Relaxed structures from a DFT study of Ni on Ga's site at the Ga core of the 90° Shockley partial in GaP (F-43m)

They can include metastable forms and reference structures, such as a clean host or a free molecule. Learned potentials proposed many of the starting structures, and made any amorphous part.

The defect in the dipole's cell (Ga287NiP288, charge +1), relaxed in r2SCAN:
576
Lattice="18.8726 -18.9398 0.0166 21.1277 18.9398 -0.0294 0 0 15.4207" pbc="T T T"
P 19.658 -16.175 0.013
Ga 21.864 -15.376 0.015
P 15.075 -13.015 0.011
P 21.757 -13.015 0.011
Ga 17.308 -12.222 0.012
Ga 23.953 -12.193 0.007
P 10.559 -9.863 0.02
P 17.277 -9.856 0.008
P 23.926 -9.843 0.004
Ga 19.508 -9.071 0.006
P 19.543 -6.707 0.004
P 26.16 -6.717 0.002
Ga 28.376 -5.96 0.02
Ga 8.295 -5.853 0.012
Ga 15.094 -5.901 0.001
Ga 21.772 -5.916 0.002
P 21.891 -3.55 -0.002
P 28.439 -3.593 0.014
P 8.237 -3.473 0.008
P 15.205 -3.537 -0.002
Ga 3.671 -2.758 0.011
Ga 17.476 -2.761 -0.001
P 17.773 -0.407 0.007
Ga 1.072 0.402 0.014
P 34.084 2.713 0.003
P 20.315 2.756 -0.006
Ga 15.944 3.564 -0.01
Ga 22.562 3.561 -0.008
Ga 36.312 3.563 -0.012
P 16.039 5.917 0.001
P 22.677 5.922 -0.004
P 29.429 5.862 0.032
Ga 18.253 6.701 -0.004
Ga 24.92 6.706 0.001
Ga 31.677 6.683 -0.001
P 11.672 9.057 -0.01
P 18.286 9.059 0.001
P 24.962 9.076 -0.002
Ga 13.88 9.816 0.026
Ga 20.499 9.859 -0.007
Ga 27.2 9.874 0.009
P 20.467 12.222 -0.011
P 27.189 12.251 -0.008
Ga 16.052 12.945 -0.007
Ga 22.684 13.017 -0.014
P 22.58 15.379 -0.023
Ga 18.13 16.149 -0.022
P 3.328 -0.402 0.065
Ga 7.82 0.451 0.062
Ga 13.178 0.577 0.146
Ga 29.412 3.472 0.087
P 13.855 12.162 0.068
Ga 30.661 -2.893 0.223
P 31.264 -0.6 0.748
Ni 10.977 0.542 1.459
P 33.332 -0.6 1.64
P 11.748 -3.434 1.821
P 10.561 2.72 1.842
P 16.333 -16.171 1.934
Ga 18.551 -15.37 1.939
P 18.433 -13.013 1.936
P 25.055 -12.987 1.922
Ga 13.915 -12.256 1.939
Ga 20.65 -12.224 1.935
P 13.909 -9.869 1.934
P 20.615 -9.864 1.931
P 27.223 -9.86 1.918
Ga 16.154 -9.071 1.937
Ga 22.829 -9.07 1.931
Ga 29.441 -9.135 1.929
Ga 9.438 -9.037 1.95
P 29.433 -6.802 1.935
P 16.193 -6.697 1.938
P 22.857 -6.712 1.928
P 9.45 -6.64 1.938
Ga 18.44 -5.916 1.932
Ga 25.073 -5.938 1.926
Ga 11.702 -5.824 1.888
P 18.56 -3.551 1.933
P 25.164 -3.575 1.919
P 4.845 -3.527 1.944
Ga 33.753 -2.922 1.932
Ga 20.809 -2.752 1.921
Ga 27.378 -2.823 1.935
Ga 14.071 -2.716 1.903
P 27.701 -0.462 1.864
P 14.413 -0.366 1.943
P 21.117 -0.397 1.9
Ga 16.689 0.4 1.919
Ga 23.389 0.405 1.853
Ga 37.767 0.411 1.892
P 4.098 2.764 1.925
P 16.995 2.752 1.919
P 23.684 2.757 1.907
Ga 32.839 3.432 1.931
Ga 19.225 3.549 1.918
Ga 25.968 3.521 1.916
Ga 6.269 3.606 1.893
Ga 12.67 3.658 1.92
P 32.794 5.835 1.919
P 19.343 5.91 1.923
P 26.049 5.895 1.922
P 12.749 5.987 1.926
Ga 8.379 6.742 1.879
Ga 14.966 6.707 1.933
Ga 21.568 6.711 1.922
P 14.981 9.052 1.948
P 21.611 9.076 1.922
P 28.333 9.062 1.937
Ga 17.185 9.84 1.93
Ga 23.839 9.871 1.922
P 17.152 12.195 1.929
P 23.819 12.239 1.916
Ga 19.35 13 1.918
Ga 26.051 13.044 1.92
P 19.242 15.36 1.905
Ga 21.437 16.167 1.902
P 21.127 18.53 1.904
Ga 31.629 -6.055 2.039
Ga 7.083 -2.696 1.967
P 6.81 -0.33 2.048
Ga 4.487 0.414 1.959
Ga 28.306 6.67 1.963
P 30.488 2.653 2.065
P 31.589 -3.716 2.172
Ga 29.855 0.365 2.374
P 11.132 -0.283 3.547
Ga 26.591 0.383 3.742
Ga 34.307 0.386 3.715
Ga 9.535 3.653 3.74
Ga 26.119 -9.111 3.848
P 12.813 -6.64 3.838
P 28.328 -3.767 3.85
P 21.887 -3.557 3.846
Ga 24.113 -2.768 3.842
Ga 10.696 -2.624 3.784
P 3.344 -0.405 3.849
P 24.38 -0.409 3.814
P 36.607 -0.415 3.759
Ga 1.1 0.405 3.835
Ga 20.024 0.402 3.839
P 34.055 2.735 3.836
P 13.723 2.788 3.829
P 20.322 2.756 3.839
Ga 22.571 3.553 3.835
Ga 36.306 3.55 3.824
P 22.684 5.919 3.844
P 9.472 5.99 3.803
Ga 24.927 6.708 3.847
P 24.972 9.083 3.847
P 20.463 12.217 3.845
P 27.216 12.279 3.846
Ga 22.678 13.01 3.841
P 22.568 15.372 3.831
Ga 18.131 16.168 3.824
P 19.664 -16.176 3.863
Ga 21.868 -15.375 3.866
P 15.071 -13.026 3.861
P 21.752 -13.02 3.862
Ga 17.306 -12.23 3.861
Ga 23.954 -12.228 3.857
P 10.558 -9.872 3.872
P 17.279 -9.866 3.858
P 23.912 -9.877 3.857
Ga 19.509 -9.077 3.857
Ga 12.793 -9.034 3.856
P 26.118 -6.771 3.854
P 19.546 -6.714 3.854
Ga 28.337 -6.088 3.861
Ga 15.076 -5.874 3.86
Ga 21.771 -5.918 3.852
Ga 8.333 -5.8 3.873
P 34.846 -3.62 3.875
P 15.161 -3.499 3.863
P 8.343 -3.388 3.874
Ga 3.652 -2.767 3.861
Ga 17.451 -2.744 3.854
P 17.741 -0.389 3.87
Ga 13.391 0.443 3.899
P 27.067 2.713 3.868
P 7.329 2.894 3.853
Ga 15.94 3.551 3.853
P 16.037 5.908 3.859
P 29.423 5.855 3.917
Ga 18.251 6.695 3.852
Ga 31.677 6.671 3.855
Ga 11.67 6.753 3.85
P 11.666 9.085 3.857
P 18.285 9.053 3.853
Ga 13.887 9.805 3.883
Ga 20.496 9.855 3.85
Ga 27.213 9.89 3.857
P 13.871 12.141 3.924
Ga 16.052 12.961 3.863
Ga 29.397 3.466 3.983
Ga 30.444 -2.921 4.102
Ga 7.681 0.591 4.054
P 29.873 -0.613 4.645
Ga 10.078 0.614 5.379
P 27.795 -0.604 5.51
P 33.427 -0.466 5.69
Ga 37.744 0.401 5.697
P 10.52 2.88 5.717
Ga 8.376 6.736 5.742
P 21.14 18.54 5.728
P 16.311 -16.179 5.783
Ga 18.537 -15.381 5.788
P 18.424 -13.021 5.791
P 25.047 -12.982 5.797
Ga 13.95 -12.22 5.79
Ga 20.643 -12.232 5.79
P 20.608 -9.87 5.787
P 27.223 -9.859 5.776
P 13.928 -9.847 5.778
Ga 16.168 -9.062 5.783
Ga 22.821 -9.078 5.782
Ga 29.436 -9.114 5.803
Ga 9.439 -9.043 5.8
P 29.432 -6.777 5.81
P 16.205 -6.695 5.774
P 22.845 -6.722 5.782
P 9.449 -6.647 5.799
Ga 25.06 -5.961 5.781
Ga 18.449 -5.914 5.778
Ga 11.702 -5.824 5.778
P 4.809 -3.559 5.787
P 18.57 -3.552 5.769
P 25.13 -3.607 5.779
P 11.746 -3.424 5.77
Ga 27.34 -2.913 5.76
Ga 20.816 -2.753 5.772
Ga 33.737 -2.831 5.788
Ga 7.034 -2.734 5.787
Ga 14.066 -2.676 5.814
P 21.116 -0.399 5.761
Ga 4.335 0.41 5.802
Ga 16.641 0.406 5.815
Ga 23.357 0.415 5.752
P 4.082 2.77 5.782
P 17.011 2.755 5.779
P 23.666 2.765 5.771
Ga 19.24 3.546 5.771
Ga 25.934 3.547 5.769
Ga 32.923 3.539 5.803
Ga 6.258 3.613 5.801
Ga 12.738 3.609 5.773
P 19.35 5.91 5.777
P 26.037 5.912 5.782
P 32.843 5.906 5.78
P 12.751 5.955 5.77
Ga 14.965 6.704 5.791
Ga 21.574 6.705 5.773
Ga 28.292 6.692 5.818
P 14.982 9.05 5.809
P 21.61 9.069 5.776
P 28.327 9.074 5.792
Ga 17.189 9.833 5.782
Ga 23.837 9.858 5.775
P 17.16 12.185 5.78
P 23.807 12.224 5.769
Ga 19.353 13.008 5.771
Ga 26.034 13.018 5.77
P 19.243 15.372 5.756
Ga 21.44 16.175 5.757
Ga 31.639 -6.043 5.864
P 31.608 -3.701 5.948
P 6.553 -0.397 5.859
P 14.335 -0.319 5.912
P 30.685 2.701 5.925
Ga 31.286 0.407 6.228
P 9.761 -0.404 7.467
Ga 10.412 -2.706 7.629
P 24.522 -0.405 7.624
Ga 26.834 0.388 7.579
Ga 34.545 0.372 7.571
P 19.651 -16.178 7.718
Ga 21.853 -15.377 7.724
P 15.077 -13.016 7.721
P 21.753 -13.015 7.718
Ga 17.31 -12.223 7.721
Ga 23.947 -12.19 7.713
P 10.559 -9.865 7.731
P 17.278 -9.857 7.716
P 23.923 -9.84 7.71
Ga 12.802 -9.057 7.708
Ga 19.509 -9.07 7.715
Ga 26.137 -9.067 7.702
P 12.841 -6.677 7.683
P 19.543 -6.705 7.712
P 26.159 -6.713 7.71
Ga 28.376 -5.958 7.73
Ga 8.266 -5.895 7.728
Ga 15.099 -5.902 7.704
Ga 21.771 -5.914 7.71
P 28.439 -3.591 7.725
P 34.84 -3.643 7.702
P 8.181 -3.533 7.73
P 15.22 -3.539 7.692
P 21.889 -3.547 7.704
Ga 3.666 -2.76 7.726
Ga 17.489 -2.756 7.701
Ga 24.119 -2.754 7.7
P 17.812 -0.405 7.688
P 36.757 -0.42 7.66
Ga 1.077 0.4 7.715
Ga 20.045 0.404 7.682
P 27.101 2.733 7.673
P 34.086 2.713 7.713
P 7.338 2.786 7.713
P 20.326 2.758 7.701
P 13.818 2.895 7.711
Ga 16.009 3.616 7.71
Ga 22.567 3.561 7.699
Ga 36.315 3.561 7.698
Ga 9.489 3.661 7.663
P 22.678 5.921 7.706
P 29.428 5.86 7.742
P 9.46 5.992 7.673
P 16.075 5.956 7.716
Ga 11.674 6.728 7.697
Ga 18.28 6.726 7.707
Ga 24.919 6.7 7.711
Ga 31.676 6.681 7.71
P 11.67 9.063 7.702
P 18.299 9.078 7.712
P 24.954 9.067 7.708
Ga 13.88 9.82 7.737
Ga 20.508 9.869 7.704
Ga 27.191 9.856 7.72
P 20.47 12.23 7.7
P 27.166 12.226 7.705
Ga 16.054 12.948 7.703
Ga 22.685 13.02 7.698
P 22.577 15.382 7.688
Ga 18.134 16.151 7.689
P 3.339 -0.4 7.763
Ga 7.579 0.413 7.802
Ga 29.41 3.471 7.797
P 13.855 12.165 7.778
Ga 30.661 -2.892 7.934
Ga 13.383 0.597 7.923
P 31.265 -0.599 8.459
Ga 11.175 0.603 9.011
P 33.334 -0.599 9.351
P 11.78 -3.447 9.501
P 16.334 -16.171 9.646
P 18.434 -13.013 9.647
P 25.041 -12.977 9.629
Ga 13.916 -12.257 9.649
Ga 20.651 -12.225 9.647
P 13.911 -9.871 9.641
P 20.615 -9.864 9.642
P 27.216 -9.846 9.629
Ga 16.156 -9.071 9.645
Ga 22.828 -9.068 9.642
Ga 29.438 -9.13 9.64
P 29.432 -6.797 9.646
P 16.195 -6.697 9.644
P 22.855 -6.71 9.638
P 9.454 -6.642 9.649
Ga 18.442 -5.914 9.641
Ga 25.072 -5.937 9.636
Ga 11.714 -5.833 9.584
P 25.161 -3.573 9.63
P 18.565 -3.548 9.641
Ga 33.755 -2.921 9.643
Ga 27.376 -2.822 9.645
Ga 14.126 -2.702 9.604
Ga 20.812 -2.749 9.63
P 27.696 -0.461 9.574
P 21.121 -0.394 9.611
Ga 16.828 0.398 9.645
Ga 23.39 0.406 9.565
Ga 37.779 0.411 9.605
P 4.072 2.761 9.635
P 10.557 2.84 9.55
P 17.04 2.761 9.634
P 23.685 2.758 9.619
Ga 32.84 3.431 9.641
Ga 25.969 3.521 9.628
Ga 6.233 3.618 9.614
Ga 19.253 3.558 9.634
Ga 12.718 3.684 9.611
P 32.794 5.834 9.629
P 19.359 5.918 9.635
P 26.049 5.894 9.634
P 12.765 6.008 9.637
Ga 14.982 6.725 9.642
Ga 21.578 6.716 9.635
Ga 8.361 6.761 9.592
P 21.614 9.079 9.634
P 28.334 9.06 9.648
Ga 17.192 9.849 9.641
Ga 23.84 9.871 9.635
P 17.155 12.203 9.641
P 23.815 12.237 9.629
Ga 19.354 13.005 9.63
Ga 26.043 13.038 9.635
P 19.246 15.365 9.617
Ga 21.441 16.171 9.616
P 21.145 18.535 9.619
Ga 18.553 -15.372 9.652
Ga 9.44 -9.038 9.662
Ga 31.63 -6.053 9.75
P 4.83 -3.536 9.661
Ga 7.06 -2.697 9.693
P 14.634 -0.384 9.659
Ga 4.45 0.407 9.699
Ga 28.306 6.669 9.675
P 14.988 9.066 9.659
P 6.726 -0.341 9.828
P 30.487 2.653 9.776
P 31.589 -3.714 9.883
Ga 29.853 0.365 10.083
P 11.345 -0.369 11.187
Ga 34.31 0.387 11.424
P 12.819 -6.645 11.541
Ga 10.758 -2.656 11.473
P 24.376 -0.408 11.529
P 36.611 -0.413 11.469
Ga 26.588 0.383 11.455
P 34.056 2.736 11.547
P 13.741 2.768 11.519
P 7.283 2.885 11.55
Ga 36.308 3.551 11.536
Ga 9.465 3.682 11.479
P 9.464 6.013 11.506
P 22.568 15.374 11.546
Ga 18.132 16.17 11.536
P 19.662 -16.177 11.581
Ga 21.865 -15.378 11.588
P 15.072 -13.025 11.573
P 21.752 -13.022 11.577
Ga 17.307 -12.23 11.573
Ga 23.952 -12.225 11.573
P 10.56 -9.872 11.584
P 17.279 -9.864 11.57
P 23.91 -9.874 11.569
Ga 19.509 -9.076 11.569
Ga 26.117 -9.108 11.565
Ga 12.796 -9.036 11.563
P 26.117 -6.769 11.566
P 19.545 -6.712 11.566
Ga 28.336 -6.086 11.573
Ga 15.083 -5.88 11.57
Ga 21.77 -5.917 11.564
Ga 8.342 -5.781 11.58
P 28.327 -3.766 11.56
P 21.885 -3.555 11.559
P 34.847 -3.618 11.586
P 15.181 -3.508 11.573
P 8.367 -3.366 11.582
Ga 3.652 -2.763 11.582
Ga 24.111 -2.767 11.555
Ga 17.467 -2.743 11.568
P 3.347 -0.401 11.607
P 17.798 -0.392 11.62
Ga 1.105 0.404 11.569
Ga 13.535 0.389 11.564
Ga 20.06 0.403 11.574
P 27.066 2.713 11.58
P 20.334 2.759 11.561
Ga 15.946 3.55 11.551
Ga 22.578 3.556 11.553
P 16.044 5.909 11.566
P 22.689 5.923 11.558
P 29.423 5.855 11.629
Ga 18.256 6.697 11.561
Ga 24.931 6.712 11.559
Ga 31.678 6.671 11.566
Ga 11.669 6.76 11.556
P 11.665 9.091 11.566
P 18.287 9.055 11.564
P 24.976 9.087 11.558
Ga 13.888 9.808 11.594
Ga 20.498 9.857 11.562
Ga 27.217 9.897 11.568
P 13.872 12.144 11.635
P 20.464 12.219 11.557
P 27.224 12.287 11.556
Ga 16.053 12.963 11.575
Ga 22.679 13.012 11.555
Ga 29.396 3.466 11.694
Ga 30.443 -2.92 11.812
Ga 7.755 0.582 11.799
P 29.872 -0.612 12.355
Ga 9.997 0.598 12.793
P 27.795 -0.605 13.221
P 33.426 -0.465 13.398
Ga 37.74 0.401 13.412
P 10.505 2.844 13.377
Ga 12.694 3.601 13.427
P 21.132 18.539 13.448
P 16.311 -16.178 13.497
Ga 18.538 -15.38 13.504
P 18.425 -13.019 13.504
P 25.049 -12.978 13.511
Ga 13.949 -12.217 13.501
Ga 20.644 -12.231 13.504
P 20.608 -9.87 13.5
P 27.225 -9.861 13.492
P 13.926 -9.843 13.491
Ga 16.168 -9.061 13.496
Ga 22.821 -9.079 13.496
Ga 29.437 -9.114 13.514
Ga 9.44 -9.037 13.511
P 29.432 -6.777 13.52
P 16.203 -6.694 13.491
P 22.845 -6.723 13.494
P 9.455 -6.64 13.505
Ga 25.06 -5.961 13.494
Ga 18.448 -5.915 13.493
Ga 11.712 -5.834 13.485
P 18.569 -3.553 13.49
P 25.129 -3.608 13.491
P 4.83 -3.547 13.498
P 11.771 -3.446 13.474
Ga 27.34 -2.913 13.471
Ga 20.817 -2.755 13.49
Ga 33.736 -2.831 13.498
Ga 7.053 -2.692 13.498
Ga 14.075 -2.698 13.517
P 21.125 -0.4 13.5
Ga 16.646 0.405 13.541
Ga 23.363 0.415 13.477
P 4.089 2.766 13.502
P 16.997 2.752 13.489
P 23.669 2.766 13.488
Ga 19.232 3.545 13.485
Ga 25.937 3.549 13.483
Ga 32.923 3.54 13.514
Ga 6.262 3.617 13.501
P 12.747 5.948 13.467
P 19.346 5.908 13.489
P 26.039 5.915 13.494
P 32.844 5.906 13.491
Ga 8.38 6.733 13.46
Ga 14.958 6.698 13.492
Ga 21.572 6.706 13.485
Ga 28.293 6.696 13.53
P 14.98 9.045 13.518
P 21.611 9.07 13.487
P 28.33 9.079 13.503
Ga 17.187 9.829 13.492
Ga 23.839 9.862 13.486
P 17.159 12.182 13.491
P 23.815 12.229 13.48
Ga 19.351 13.006 13.482
Ga 26.044 13.031 13.479
P 19.241 15.37 13.468
Ga 21.438 16.175 13.471
Ga 31.638 -6.042 13.575
P 6.601 -0.367 13.625
P 14.326 -0.339 13.635
Ga 4.379 0.405 13.563
P 30.685 2.702 13.635
P 31.607 -3.701 13.658
Ga 31.285 0.407 13.937
P 10.165 -0.265 15.043
Ga 10.486 -2.627 15.33
P 24.531 -0.407 15.341
Ga 26.84 0.388 15.292
Ga 34.54 0.371 15.281
Ga 12.8 -9.052 15.423
Ga 26.14 -9.072 15.416
P 12.835 -6.671 15.405
P 34.838 -3.646 15.412
Ga 24.121 -2.756 15.413
P 36.748 -0.422 15.37
Ga 20.022 0.402 15.409
P 27.104 2.733 15.385
P 7.367 2.792 15.408
P 13.709 2.865 15.404
Ga 9.533 3.621 15.369
P 9.477 5.964 15.381
Ga 11.677 6.722 15.399
